DFT results

r2SCAN+rVV10//rev-vdW-DF2 predicts that Rh(C2H5)F5_ads on rhodium (111) (remark: the same calculation in rev-vdW-DF2 missed its lab check; the energy of spin polarization is rev-vdW-DF2's; some starts fell apart, so it may be short-lived; the slab's lower magnetic state isn't used) has a formation energy relative to Rh(s), CH4(g), HF(g) and H2(g) of 2.73 eV. a collision-limit estimate on ωB97M-V//PBE0-D3(BJ) gives the gas-phase reaction Ta(OH) → Ta + OH (remark: not checked against measurements; spin-orbit coupling is treated only roughly) an upper bound on log10(k∞/s⁻¹) at 200 °C of -33.5, an upper bound on log10(k∞/s⁻¹) at 300 °C of -24.9 and an upper bound on log10(k∞/s⁻¹) at 400 °C of -18.8. optB88-vdW//r2SCAN+rVV10 predicts that the reaction Ru(EtCp)2 → C14H17Ru* + H* (by C-H scission; Ru(EtCp)2 = bis(ethylcyclopentadienyl)ruthenium) at a full inhibitor layer of 3-hexyne (bound by hexyne → C6H9* + ½ H2; 3.2 per nm²) on clean ruthenium (0001) surface (1.57 nm² supercell) (remark: not checked against measurements; an unconfirmed saddle) has a TS energy relative to separated reactants of 1.26 eV, an activation energy from the adsorbed state of 2.18 eV and a ΔE‡ shift of the TS level by the inhibitor (inhibited − uninhibited, best site on each) of 2.94 eV. DFT (LDA) predicts that a 5-layer stack of WS2 in AbA BaB CbC BaB AbA stacking (stacking sequence read from the bottom up, capital letters denote anions) (remark: not checked against measurements; the LDA lacks long-range dispersion) has a layer-layer binding energy per vdW interface of 12.39 meV Å⁻². optB86b-vdW gives an antiparallel bilayer of MgCl2 on H-MoTe2 midway between AbA BaC and AbA CbA stacking (sites lettered from the bottom, anions in capitals, strained to a common lattice) (remark: not checked against measurements) a dipole potential step (upper vacuum relative to lower vacuum) of 163.4 mV. r2SCAN+rVV10 gives rearranged OH-terminated amorphous InGaZnO4 with 3.4 OH/nm² replaced by Cl (1.16 nm² surface cell) (remark: a rebuilt layer, which a real surface needn't reach; one patch of a glass that a learned potential made) a ΔV_vac relative to the unmodified surface, referenced to the bulk-like potential in the slab interior of 0.76 eV. DD-PBE0 gives amorphous indium zinc oxide (In:Zn = 5:1) with self-trapped holes forming a peroxide defect of charge +2 (on atoms within a few Å of an O site at the top of the valence band, originally bonded to Zn at 1.97 Å, Zn at 1.99 Å, In at 2.11 Å, In at 2.28 Å, Fermi level at the conduction band minimum, against the perfect film) (remark: a learned potential made the glass; not checked against measurements, and a related check on crystals missed; one site in one model) a formation energy at charge +2 of 2.44 eV. r2SCAN+rVV10 predicts that the reaction Si-C + H2 → Si-H + H-C of one molecule with one Si-C bond in hydrogenated amorphous silicon-carbon alloy (a-SiC:H) with 42 at.% H (model composition Si40C44H60) (at one 1.97 Å bond picked for a low transition state, with the attacked Si bonded to 3 C and 1 Si, and the leaving C to 2 H and 2 Si at angles of 103°, 110° and 130° to the bond) (remark: barely checked against measurements; the glass is a bond-switching model; other bonds change too; probably about 0.2 eV too low, to judge by coupled cluster on molecules) has a transition-state energy relative to the gas-phase molecule and pristine glass of 1.90 eV and an energy barrier relative to the most stable pre-reaction complex at the bond of 1.16 eV. r2SCAN-D4//PBE0-D3(BJ) predicts that gaseous HfBr4 (10 Pa in 100 Pa N2) (remark: not checked against measurements) has a log10 of the equilibrium share of formula units existing as monomer at 100 °C of 0.0, a log10 of the equilibrium share of formula units existing as monomer at 200 °C of 0.0, a log10 of the equilibrium share of formula units existing as monomer at 300 °C of 0.0 and a log10 of the equilibrium share of formula units existing as monomer at 400 °C of 0.0. optB88-vdW//r2SCAN+rVV10 predicts that the reaction O-H* + Ru(tmm)(CO)3 → O-Ru(CO)3(tmm·H)* (Ru(tmm)(CO)3 = tricarbonyl(trimethylenemethane)ruthenium) at a full inhibitor layer of butanethiol (bound by BuSH + OH* → C4H9S* + H2O; 3.8 per nm²), less one molecule per cell, on amorphous RuO2 film on Ru(0001) bearing 3.8 OH/nm² (model of the native oxide on Ru) (1.57 nm² supercell) (remark: not checked against measurements; a higher saddle may lie on the way; an unconfirmed saddle; its electronic state is in doubt; one patch of a glass that a learned potential made; the reference layer relaxed to a lower form) has a TS energy relative to separated reactants of 1.13 eV, an activation energy from the adsorbed state of 1.86 eV and a ΔE‡ shift of the TS level by the inhibitor (inhibited − uninhibited, best site on each) of 1.32 eV. HSE06 on r2SCAN geometries gives an O atom (bonded to 4 In; 3.36 Å from the defect) at an O vacancy (charge +2; the missing O was bonded to 3 In; nearest metals In at 2.5 Å, In at 2.9 Å, In at 3.2 Å, In at 3.6 Å and In at 3.8 Å) in non-crystalline In2O3 (remark: such values missed their lab check; a learned potential made the glass; includes a lasting rearrangement of the glass) a ¹⁷O QCC (C_Q) of -2.82 MHz. r2SCAN on HSE06 geometries gives C on O's site next to a vacancy of O in monoclinic HfO2 in P21/c (charge +1, spin 1/2, on the O site with 4 Hf at a mean 2.20 Å and the O site with 3 Hf at a mean 2.08 Å, about C1 symmetry) (remark: this charge is never the stable one) a net unpaired spin on all carbon atoms combined of 0.68 electrons, a net unpaired spin on all hafnium atoms combined of 0.10 electrons and a net unpaired spin on all oxygen atoms combined of 0.22 electrons. rev-vdW-DF2 gives the band of the rock of CH3 bonded to N (mixed with the antisymmetric N-C stretch of CH3 bonded to N; the 4th highest in wavenumber of 4 such; one mode per cell) at the reacting site after the step O-H* + SiMe2(NMe2)2 → O-SiMe2(NMe2)* + HNMe2 on hydroxylated (101) face of α-cristobalite SiO2 with 4.9 OH nm⁻² present as single silanols (cell area 1.6 nm²) (remark: such values missed their lab check in r2SCAN+rVV10; the product may have lower forms) an ω_harm of 1039 cm⁻¹. ωB97M-V//ωB97X-D3(BJ) gives the dissociation of an isolated OsO2Cl molecule into OsO2 and Cl⁻ upon capture of a free electron (remark: not checked against measurements) a minimum energy thermochemically required for the reaction at 0 K of 0.50 eV. ωB97M-V//ωB97X-D3(BJ) gives the reaction Mo(C2H4)(CO)⁺(g) → Mo(C2H4)⁺(g) + CO(g) (remark: not checked against measurements; a ground state's spin is unsure) a 0 K dissociation energy of 1.09 eV. hybrid DFT (HSE06) gives As on N's site in wurtzite AlN in P63mc an emission FWHM at 300 K for electron capture in charge state +1 of 0.60 eV.